low-density non-crystalline InGaZnO4 (mass density 5.24 g/cm³), O atom (bonded to 3 In and 1 Zn; 3.86 Å from the defect) at an O vacancy holding one H (charge +1; as H on metal; the missing O was bonded to 2 In, 1 Ga and 1 Zn; nearest metals Ga at 1.8 Å, Zn at 2.0 Å, In at 2.5 Å, In at 3.1 Å and In at 3.7 Å); r²SCAN (remark: not checked against measurements; a learned potential made the glass; without the cell's charged background, about 0.2 eV higher per unit of positive charge; with the core hole its sign may differ); initial-state O 1s binding-energy shift (relative to its element's mean in the defect-free film): 0.18 eV; initial-state O 1s binding-energy shift (relative to the same atom without the defect): -0.05 eV
amorphous In-Ga-Zn-O (In:Ga:Zn = 3:1:2), O atom (bonded to 2 In and 1 Ga; to 2 In, 1 Ga and 1 Zn without the defect; 3.66 Å from the defect) at an O vacancy (charge +2; the missing O was bonded to 1 In, 1 Ga and 2 Zn; nearest metals Zn at 2.6 Å, Zn at 2.9 Å, Ga at 3.1 Å, In at 3.1 Å and In at 3.4 Å); r²SCAN (remark: not checked against measurements; a learned potential made the glass; includes a lasting rearrangement of the glass; without the cell's charged background, about 0.2 eV higher per unit of positive charge; with the core hole its sign may differ); initial-state O 1s binding-energy shift (relative to its element's mean in the defect-free film): -0.01 eV; initial-state O 1s binding-energy shift (relative to the same atom without the defect): -0.02 eV
amorphous In-Ga-Zn-O (In:Ga:Zn = 1:1:2), O atom (bonded to 1 Ga and 2 Zn; 2.71 Å from the defect) at an O vacancy holding one H (charge +1; as H on metal; the missing O was bonded to 1 In, 1 Ga and 2 Zn; nearest metals Zn at 1.9 Å, Ga at 1.9 Å, In at 2.2 Å, Zn at 2.4 Å and In at 3.4 Å); r²SCAN (remark: not checked against measurements; a learned potential made the glass; without the cell's charged background, about 0.2 eV higher per unit of positive charge; with the core hole its sign may differ); initial-state O 1s binding-energy shift (relative to its element's mean in the defect-free film): -0.09 eV; initial-state O 1s binding-energy shift (relative to the same atom without the defect): 0.14 eV
amorphous In-Ga-Zn-O (In:Ga:Zn = 4:2:3), O atom (bonded to 2 In and 1 Zn; 2.38 Å from the defect) at interstitial H (charge -1; as H on metal; nearest metals In at 1.8 Å, In at 2.2 Å, Zn at 2.4 Å, In at 2.5 Å and In at 3.1 Å); r²SCAN (remark: not checked against measurements; a learned potential made the glass; usually not the lowest form at this charge; without the cell's charged background, about 0.2 eV higher per unit of positive charge; with the core hole its sign may differ); initial-state O 1s binding-energy shift (relative to its element's mean in the defect-free film): -0.34 eV; initial-state O 1s binding-energy shift (relative to the same atom without the defect): -0.48 eV
a-In-Zn-O (cation ratio In:Zn = 1:3), O atom (bonded to 1 In and 3 Zn; 2.91 Å from the defect) at an O vacancy holding two H (charge 0; as two H on metals; the missing O was bonded to 2 In and 2 Zn; nearest metals Zn at 1.9 Å, Zn at 2.3 Å, In at 2.4 Å, In at 2.6 Å and Zn at 2.7 Å); r²SCAN (remark: not checked against measurements; a learned potential made the glass; includes a lasting rearrangement of the glass; with the core hole its sign may differ); initial-state O 1s binding-energy shift (relative to its element's mean in the defect-free film): -0.12 eV; initial-state O 1s binding-energy shift (relative to the same atom without the defect): -0.04 eV
amorphous In-Ga-Zn-O (In:Ga:Zn = 1:3:6), O atom (bonded to 1 Ga and 3 Zn; 3.24 Å from the defect) at interstitial H (charge -1; as a hydroxyl; nearest metals Zn at 2.4 Å, Zn at 2.4 Å, In at 2.6 Å, Zn at 2.7 Å and Zn at 2.7 Å); r²SCAN (remark: not checked against measurements; a learned potential made the glass; metals trap two of the electrons, and in HSE06 such forms are almost never as stable as charge +1; without the cell's charged background, about 0.2 eV higher per unit of positive charge; with the core hole its sign may differ); initial-state O 1s binding-energy shift (relative to its element's mean in the defect-free film): 0.28 eV; initial-state O 1s binding-energy shift (relative to the same atom without the defect): -0.40 eV
amorphous In-Ga-Zn-O (In:Ga:Zn = 5:1:3), O atom (of a hydroxyl; neighbours Zn at 2.25 Å (which has 5 O), In at 2.33 Å (6 O), In at 2.48 Å (5 O); H at 0.969 Å; 0.97 Å from the defect) at interstitial H (charge +1; as a hydroxyl; nearest metals Zn at 2.6 Å, In at 2.8 Å, Zn at 2.8 Å, In at 2.9 Å and Ga at 3.0 Å); r²SCAN (remark: not checked against measurements; a learned potential made the glass; includes a lasting rearrangement of the glass; without the cell's charged background, about 0.2 eV higher per unit of positive charge; with the core hole its sign may differ); initial-state O 1s binding-energy shift (relative to its element's mean in the defect-free film): 0.57 eV; initial-state O 1s binding-energy shift (relative to the same atom without the defect): 1.15 eV
a-In-Zn-O (cation ratio In:Zn = 1:1), O atom (bonded to 3 In and 1 Zn; 3.65 Å from the defect) at an O vacancy holding one H (charge -1; as H on metal; the missing O was bonded to 4 In; nearest metals In at 1.9 Å, In at 2.1 Å, In at 2.3 Å, In at 2.6 Å and Zn at 3.1 Å); r²SCAN (remark: not checked against measurements; a learned potential made the glass; it may ionize in a larger cell; metals trap two of the electrons, and in HSE06 such forms are almost never as stable as charge +1; without the cell's charged background, about 0.2 eV higher per unit of positive charge; with the core hole its sign may differ); initial-state O 1s binding-energy shift (relative to its element's mean in the defect-free film): -0.13 eV; initial-state O 1s binding-energy shift (relative to the same atom without the defect): -0.38 eV
amorphous In-Ga-Zn oxide (In:Ga:Zn = 1:3:2), O atom (bonded to 1 In, 1 Ga and 1 Zn; 2.88 Å from the defect) at an O vacancy holding one H (charge -1; as H on metal; the missing O was bonded to 2 Ga and 1 Zn; nearest metals Zn at 1.9 Å, Ga at 2.0 Å, Ga at 2.7 Å, Ga at 3.2 Å and In at 3.4 Å); r²SCAN (remark: not checked against measurements; a learned potential made the glass; metals trap two of the electrons, and in HSE06 such forms are almost never as stable as charge +1; without the cell's charged background, about 0.2 eV higher per unit of positive charge; with the core hole its sign may differ); initial-state O 1s binding-energy shift (relative to its element's mean in the defect-free film): -0.37 eV; initial-state O 1s binding-energy shift (relative to the same atom without the defect): -0.31 eV
amorphous In-Ga-Zn-O (In:Ga:Zn = 1:1:4), O atom (bonded to 2 Ga and 2 Zn; 2.60 Å from the defect) at an O vacancy holding one H (charge -1; as H on metal; the missing O was bonded to 1 In, 1 Ga and 2 Zn; nearest metals Zn at 1.6 Å, In at 1.6 Å, Zn at 2.1 Å, Zn at 2.4 Å and Ga at 2.9 Å); r²SCAN (remark: not checked against measurements; a learned potential made the glass; it may ionize in a larger cell; metals trap two of the electrons, and in HSE06 such forms are almost never as stable as charge +1; without the cell's charged background, about 0.2 eV higher per unit of positive charge; with the core hole its sign may differ); initial-state O 1s binding-energy shift (relative to its element's mean in the defect-free film): 1.18 eV; initial-state O 1s binding-energy shift (relative to the same atom without the defect): -0.13 eV
amorphous In-Ga-Zn-O (In:Ga:Zn = 3:1:1), O atom (bonded to 2 In and 1 Ga; to 2 In, 1 Ga and 1 Zn without the defect; 2.94 Å from the defect) at an O vacancy holding one H (charge +1; as H on metal; the missing O was bonded to 3 In; nearest metals In at 2.0 Å, In at 2.1 Å, In at 2.2 Å, In at 3.2 Å and Ga at 3.6 Å); r²SCAN (remark: not checked against measurements; a learned potential made the glass; without the cell's charged background, about 0.2 eV higher per unit of positive charge; with the core hole its sign may differ); initial-state O 1s binding-energy shift (relative to its element's mean in the defect-free film): 0.48 eV; initial-state O 1s binding-energy shift (relative to the same atom without the defect): 0.08 eV
amorphous In-Ga-Zn-O (In:Ga:Zn = 1:4:1), O atom (neighbours Ga at 1.83 Å (which has 4 O), Ga at 1.87 Å (5 O), Ga at 2.01 Å (6 O)), quenched, defect-free, sample ID 2; r²SCAN (remark: not checked against measurements; a learned potential made the glass); initial-state O 1s binding-energy shift (relative to its element's mean in the defect-free film): -0.28 eV
a-In-Ga-O (cation ratio In:Ga = 1:2), O atom (bonded to 2 In and 1 Ga; 2.78 Å from the defect) at an O vacancy (charge 0; the missing O was bonded to 4 In; nearest metals In at 1.9 Å, In at 2.1 Å, In at 2.2 Å, Ga at 3.3 Å and In at 3.6 Å); r²SCAN (remark: not checked against measurements; a learned potential made the glass; with the core hole its sign may differ); initial-state O 1s binding-energy shift (relative to its element's mean in the defect-free film): 0.21 eV; initial-state O 1s binding-energy shift (relative to the same atom without the defect): 0.23 eV
amorphous In-Ga-Zn-O (In:Ga:Zn = 1:2:1), O atom (bonded to 1 In and 2 Ga; 3.95 Å from the defect) at an O vacancy holding two H (charge +2; as one H on metal and a hydroxyl; the missing O was bonded to 2 In, 1 Ga and 1 Zn; nearest metals Zn at 2.0 Å, Ga at 2.1 Å, In at 2.5 Å, In at 2.9 Å and Ga at 3.2 Å); r²SCAN (remark: not checked against measurements; a learned potential made the glass; without the cell's charged background, about 0.2 eV higher per unit of positive charge; with the core hole its sign may differ); initial-state O 1s binding-energy shift (relative to its element's mean in the defect-free film): 0.32 eV; initial-state O 1s binding-energy shift (relative to the same atom without the defect): -0.09 eV
amorphous In-Ga-Zn oxide (In:Ga:Zn = 2:3:1), O atom (bonded to 1 In and 2 Ga; 2.70 Å from the defect) at an O vacancy holding one H (charge +1; as H on metal; the missing O was bonded to 2 In and 1 Ga; nearest metals Ga at 1.7 Å, In at 2.1 Å, In at 3.3 Å, In at 3.5 Å and Ga at 3.6 Å); r²SCAN (remark: not checked against measurements; a learned potential made the glass; without the cell's charged background, about 0.2 eV higher per unit of positive charge; with the core hole its sign may differ); initial-state O 1s binding-energy shift (relative to its element's mean in the defect-free film): 0.16 eV; initial-state O 1s binding-energy shift (relative to the same atom without the defect): 0.15 eV
a-Ga-Zn-O (cation ratio Ga:Zn = 1:1), O atom (bonded to 2 Ga and 1 Zn; 3.67 Å from the defect) at an O vacancy holding two H (charge +2; as one H on metal and a hydroxyl; the missing O was bonded to 2 Ga and 2 Zn; nearest metals Ga at 1.8 Å, Zn at 2.6 Å, Zn at 2.9 Å, Ga at 3.0 Å and Zn at 3.1 Å); r²SCAN (remark: not checked against measurements; a learned potential made the glass; without the cell's charged background, about 0.2 eV higher per unit of positive charge; with the core hole its sign may differ); initial-state O 1s binding-energy shift (relative to its element's mean in the defect-free film): -0.12 eV; initial-state O 1s binding-energy shift (relative to the same atom without the defect): 0.06 eV